DFT results

| formula | space group | system | theory | result |
|---|---|---|---|---|
| Sr10(AsO4)6(O2) | P-3 | temperature: 300 | DFT (r2SCAN) | phonon thermal conductivity κph in the direction where it is highest, from the Boltzmann equation with r2SCAN at 300 K 1.02 W/(m·K); isotropic average of the lattice thermal conductivity tensor at 300 K without isotopic disorder (phonon Boltzmann equation, r2SCAN meta-GGA) 0.90 W/(m·K); fractional four-phonon contribution to the inverse lifetime of heat-carrying phonons at 300 K from Boltzmann transport theory at the r2SCAN level 34.0 %; phonon MFP at 50% of cumulative κL at 300 K from the Boltzmann transport equation with r2SCAN 7.3 nm; aa component of the lattice thermal conductivity tensor at 300 K (BTE with r2SCAN force constants) 0.84 W/(m·K); lattice thermal cond. κ_latt ∥ b (T = 300 K, r2SCAN, Boltzmann eq.) 0.84 W/(m·K) |
| Cs4CdIn2Si20 | P42/mmc | temperature: 300 | DFT (r2SCAN) | phonon thermal conductivity κph in the direction where it is highest, from the Boltzmann equation with r2SCAN at 300 K 5.32 W/(m·K); isotropic average of the lattice thermal conductivity tensor at 300 K without isotopic disorder (phonon Boltzmann equation, r2SCAN meta-GGA) 5.28 W/(m·K); fractional four-phonon contribution to the inverse lifetime of heat-carrying phonons at 300 K from Boltzmann transport theory at the r2SCAN level 4.4 %; phonon MFP at 50% of cumulative κL at 300 K from the Boltzmann transport equation with r2SCAN 233.1 nm; aa component of the lattice thermal conductivity tensor at 300 K (BTE with r2SCAN force constants) 5.14 W/(m·K); lattice thermal cond. κ_latt ∥ b (T = 300 K, r2SCAN, Boltzmann eq.) 5.14 W/(m·K) |
| AlSiCN | P3m1, no. 156 | temperature: 300 | DFT (r2SCAN) | phonon thermal conductivity κph in the direction where it is highest, from the Boltzmann equation with r2SCAN at 300 K 319.07 W/(m·K); isotropic average of the lattice thermal conductivity tensor at 300 K without isotopic disorder (phonon Boltzmann equation, r2SCAN meta-GGA) 295.93 W/(m·K); fractional four-phonon contribution to the inverse lifetime of heat-carrying phonons at 300 K from Boltzmann transport theory at the r2SCAN level 1.5 %; phonon MFP at 50% of cumulative κL at 300 K from the Boltzmann transport equation with r2SCAN 408.7 nm; aa component of the lattice thermal conductivity tensor at 300 K (BTE with r2SCAN force constants) 319.07 W/(m·K); lattice thermal cond. κ_latt ∥ b (T = 300 K, r2SCAN, Boltzmann eq.) 319.07 W/(m·K) |
| zinc tin nitride (ZnSnN2) | Pmc21, no. 26 | temperature: 300, grain: 20 | DFT (r2SCAN) | phonon thermal conductivity κph in the direction where it is highest, from the Boltzmann equation with r2SCAN at 300 K 61.77 W/(m·K); isotropic average of the lattice thermal conductivity tensor at 300 K without isotopic disorder (phonon Boltzmann equation, r2SCAN meta-GGA) 63.15 W/(m·K); fractional four-phonon contribution to the inverse lifetime of heat-carrying phonons at 300 K from Boltzmann transport theory at the r2SCAN level 6.0 %; phonon MFP at 50% of cumulative κL at 300 K from the Boltzmann transport equation with r2SCAN 222.9 nm; aa component of the lattice thermal conductivity tensor at 300 K (BTE with r2SCAN force constants) 61.77 W/(m·K); lattice thermal cond. κ_latt ∥ b (T = 300 K, r2SCAN, Boltzmann eq.) 47.32 W/(m·K) |
| zircon-type tantalum orthoborate | - | temperature: 300 | DFT (r2SCAN) | phonon thermal conductivity κph in the direction where it is highest, from the Boltzmann equation with r2SCAN at 300 K 52.10 W/(m·K); isotropic average of the lattice thermal conductivity tensor at 300 K without isotopic disorder (phonon Boltzmann equation, r2SCAN meta-GGA) 46.30 W/(m·K); fractional four-phonon contribution to the inverse lifetime of heat-carrying phonons at 300 K from Boltzmann transport theory at the r2SCAN level 2.2 %; phonon MFP at 50% of cumulative κL at 300 K from the Boltzmann transport equation with r2SCAN 190.8 nm; aa component of the lattice thermal conductivity tensor at 300 K (BTE with r2SCAN force constants) 43.16 W/(m·K); lattice thermal cond. κ_latt ∥ b (T = 300 K, r2SCAN, Boltzmann eq.) 43.16 W/(m·K) |
| neodymium digermanate (Nd2Ge2O7) | Fd-3m, no. 227 | temperature: 300 | DFT (r2SCAN) | phonon thermal conductivity κph in the direction where it is highest, from the Boltzmann equation with r2SCAN at 300 K 5.85 W/(m·K); isotropic average of the lattice thermal conductivity tensor at 300 K without isotopic disorder (phonon Boltzmann equation, r2SCAN meta-GGA) 5.94 W/(m·K); fractional four-phonon contribution to the inverse lifetime of heat-carrying phonons at 300 K from Boltzmann transport theory at the r2SCAN level 8.3 %; phonon MFP at 50% of cumulative κL at 300 K from the Boltzmann transport equation with r2SCAN 38.5 nm; aa component of the lattice thermal conductivity tensor at 300 K (BTE with r2SCAN force constants) 5.85 W/(m·K); lattice thermal cond. κ_latt ∥ b (T = 300 K, r2SCAN, Boltzmann eq.) 5.85 W/(m·K) |
| MgSi10C10 | R3m, no. 160 | temperature: 300 | DFT (r2SCAN) | phonon thermal conductivity κph in the direction where it is highest, from the Boltzmann equation with r2SCAN at 300 K 140.76 W/(m·K); isotropic average of the lattice thermal conductivity tensor at 300 K without isotopic disorder (phonon Boltzmann equation, r2SCAN meta-GGA) 128.47 W/(m·K); fractional four-phonon contribution to the inverse lifetime of heat-carrying phonons at 300 K from Boltzmann transport theory at the r2SCAN level 5.0 %; phonon MFP at 50% of cumulative κL at 300 K from the Boltzmann transport equation with r2SCAN 95.8 nm; aa component of the lattice thermal conductivity tensor at 300 K (BTE with r2SCAN force constants) 140.76 W/(m·K); lattice thermal cond. κ_latt ∥ b (T = 300 K, r2SCAN, Boltzmann eq.) 140.76 W/(m·K) |
| Ba4ZrAs4 | P21/c | temperature: 300 | DFT (r2SCAN) | phonon thermal conductivity κph in the direction where it is highest, from the Boltzmann equation with r2SCAN at 300 K 0.63 W/(m·K); isotropic average of the lattice thermal conductivity tensor at 300 K without isotopic disorder (phonon Boltzmann equation, r2SCAN meta-GGA) 0.60 W/(m·K); fractional four-phonon contribution to the inverse lifetime of heat-carrying phonons at 300 K from Boltzmann transport theory at the r2SCAN level 13.1 %; phonon MFP at 50% of cumulative κL at 300 K from the Boltzmann transport equation with r2SCAN 15.4 nm; aa component of the lattice thermal conductivity tensor at 300 K (BTE with r2SCAN force constants) 0.61 W/(m·K); lattice thermal cond. κ_latt ∥ b (T = 300 K, r2SCAN, Boltzmann eq.) 0.62 W/(m·K) |
| Cd4Sb3As | P21, no. 4 | temperature: 300 | r2SCAN+rVV10 | phonon thermal conductivity κph in the direction where it is highest, from the Boltzmann equation with r2SCAN at 300 K 1.09 W/(m·K); isotropic average of the lattice thermal conductivity tensor at 300 K without isotopic disorder (phonon Boltzmann equation, r2SCAN meta-GGA) 0.90 W/(m·K); fractional four-phonon contribution to the inverse lifetime of heat-carrying phonons at 300 K from Boltzmann transport theory at the r2SCAN level 16.8 %; phonon MFP at 50% of cumulative κL at 300 K from the Boltzmann transport equation with r2SCAN 51.8 nm; aa component of the lattice thermal conductivity tensor at 300 K (BTE with r2SCAN force constants) 1.08 W/(m·K); lattice thermal cond. κ_latt ∥ b (T = 300 K, r2SCAN, Boltzmann eq.) 0.78 W/(m·K) |
| NbTlSe3 | Cmc21, no. 36 | - | r2SCAN+rVV10 | phonon thermal conductivity κph in the direction where it is highest, from the Boltzmann equation with r2SCAN at 300 K 2.43 W/(m·K) |
| InGaS2 | R3m | temperature: 300 | r2SCAN+rVV10 | phonon thermal conductivity κph in the direction where it is highest, from the Boltzmann equation with r2SCAN at 300 K 21.70 W/(m·K); isotropic average of the lattice thermal conductivity tensor at 300 K without isotopic disorder (phonon Boltzmann equation, r2SCAN meta-GGA) 15.44 W/(m·K); fractional four-phonon contribution to the inverse lifetime of heat-carrying phonons at 300 K from Boltzmann transport theory at the r2SCAN level 13.1 %; phonon MFP at 50% of cumulative κL at 300 K from the Boltzmann transport equation with r2SCAN 79.5 nm; aa component of the lattice thermal conductivity tensor at 300 K (BTE with r2SCAN force constants) 21.70 W/(m·K); lattice thermal cond. κ_latt ∥ b (T = 300 K, r2SCAN, Boltzmann eq.) 21.70 W/(m·K) |
| Ge3SiO8 | P3221, no. 154 | - | DFT (r2SCAN) | phonon thermal conductivity κph in the direction where it is highest, from the Boltzmann equation with r2SCAN at 300 K 8.57 W/(m·K) |